Computed values

| crystal | space group | theory | calculated min. direct gap [eV] |
|---|---|---|---|
| trigonal Ga$_2$Al$_3$YN$_6$ | #156 | revPBE | 1.197 |